DFT results

tetragonal Ru<sub>3</sub>RhAl<sub>4</sub> (P4/mmm, #123)
functional: r2SCAN+SOC
remark: doubtful
average DOS within approximately ±0.4 eV of the Fermi level: 0.545 states/eV per atom

monoclinic PbGe<sub>3</sub>STe<sub>3</sub> (Cm, #8)
functional: r²SCAN
remark: doubtful: it relaxed to a cell whose proportions differ from the given one's by over 8%
formation enthalpy: -0.14 eV per atom

TaNb4Mo5 (P4/mmm)
functional: r2SCAN+SOC
average DOS within approximately ±0.2 eV of the Fermi level: 0.622 states/eV per atom

hexagonal La<sub>6</sub>AlSb<sub>2</sub> (P-62m, #189), (10-10) facet, 22.0 Å thick film
functional: r2SCAN+D3(BJ)
average DOS within approximately ±0.2 eV of the Fermi level: 1.280 states/eV per atom

tetragonal Zr<sub>3</sub>Mn<sub>2</sub>Zn (P4/mmm, #123), (110) facet, 4.5 Å thick film
functional: r²SCAN
remark: doubtful: it includes the strain energy of another functional's geometry
γ<sub>surf</sub>: 1.45 J m⁻²

Au<sub>2</sub>Al, (110)-cut slab, about 10 Å thick, with mercury in place of the outermost gold
functional: HSE06
calculated electronic band gap: 0.00 eV

Ti4CSb2P (P-3m1)
functional: r²SCAN
average DOS within approximately ±0.4 eV of the Fermi level: 0.595 states/eV per atom

orthorhombic Pd<sub>3</sub>Se (Cmcm, #63), (100) facet, 11.5 Å thick film
functional: r²SCAN
mean nearest-neighbour distance: 2.408 Å
geometric slab thickness excluding atomic radii: 10.30 Å
shortest interatomic contact: 2.358 Å

triclinic Ti<sub>5</sub>TaC<sub>5</sub> (P-1, #2), neutral Ta-on-Ti antisite (Ta<sub>Ti</sub>) (site 2 of 3), cell size N<sub>atoms</sub> = 33
functional: PBEsol
remark: doubtful: it relaxed to a cell whose proportions differ from the given one's by over 8%
average DOS within approximately ±0.4 eV of the Fermi level: 0.360 states/eV per atom

monoclinic ordered Zr<sub>0.5</sub>Ti<sub>0.5</sub>Se<sub>2</sub> (P2/m, #10), substitutional Bi impurity at the Ti site (Bi<sub>Ti</sub>), site fraction 1/4
functional: r2SCAN+D3(BJ)
average DOS within approximately ±0.4 eV of the Fermi level: 0.279 states/eV per atom

monoclinic IrSiTe (P2<sub>1</sub>/c, #14)
functional: PET-OMat-S (machine-learned potential)
min. optical phonon freq. at Γ (imag. as negative): 87.12 1/cm

La2NiAu2 (C2/m), (010) surface, 4.0 Å film
functional: r²SCAN
average DOS within approximately ±0.2 eV of the Fermi level: 0.723 states/eV per atom

ScHf<sub>5</sub>C<sub>6</sub>, (010)-cut slab, around 10 Å thick, {110} surface in the parent cubic setting, substitutional Ti on the outermost Hf sites
functional: PBEsol
work function Φ: 4.20 eV

LaIr2Zn2B (P4/mmm), neutral Zn-on-B antisite, 24-atom cell
functional: r2SCAN-L
average DOS within approximately ±0.4 eV of the Fermi level: 0.334 states/eV per atom

tetragonal IrCoPtAl (P4mm, #99), substitutional Ge impurity at the Al site (Ge<sub>Al</sub>), 12.5% Ge-doped
functional: PBEsol+DMFT
maximum dynamically screened moment of a d shell in the paramagnetic state: 1.628 μB
largest instantaneous d-shell magnetic moment: 1.919 μB

rhombohedral SrPd<sub>2</sub>Al (R-3m, #166), (11-20) facet, 8.7 Å thick film
functional: r2SCAN+rVV10
average DOS within approximately ±0.2 eV of the Fermi level: 0.498 states/eV per atom